Calculated properties

* Sr3EuSi8 [R32]: DFT (PBE) density 3.815 g/cm³, mean distance to the nearest neighbour 2.671 Å, lattice constant a 9.224 Å, lattice constant c 11.33 Å, mean distance from the Eu site to its 8 nearest neighbours 3.252 Å
* Rb2KAsF6 [Fm-3m]: r2SCAN meta-GGA density 3.546 g/cm³, mean distance to the nearest neighbour 2.325 Å, lattice constant a 9.075 Å, mean distance from the As site to its 6 nearest neighbours 2.047 Å